## Al(CH3)I adsorbed on Al-terminated γ-TiAl(110)
rev-vdW-DF2 results
Bader charge on the adsorbate (net): -0.58 e
work function change upon adsorption at one adsorbate per 1.37 nm²: 0.24 eV
highest-frequency harmonic mode of the adsorbate: 3011 1/cm

## Ru(10-11) with adsorbed CHCC
rev-vdW-DF2 results
Bader charge on the adsorbate (net): -0.90 e
work function change upon adsorption at one adsorbate per 0.93 nm²: -0.21 eV
highest-frequency harmonic mode of the adsorbate: 3032 1/cm

## MeNHNH2 adsorbed on hydroxylated α-Al2O3(0001), with 15.3 bridging OH per nm², not dissociated, surface concentration 0.73E14 cm-2
r²SCAN+rVV10 results
Bader charge on the adsorbate (net, positive for electron loss): 0.04 e
VL shift upon adsorption: -0.39 eV

## adsorbed C2 on CoSi(100) (mixed Co/Si termination, 13.7 Si/nm² preadsorbed), cell cross-section 1.17 nm^2
rev-vdW-DF2 results
remark: the surface itself rearranges; the layer rearranges into a higher form than its reference, and a lower one may exist
Bader charge on the adsorbate (net): -2.77 e
adsorption-induced work function change: 0.02 eV
highest-frequency harmonic mode of the adsorbate: 1234 1/cm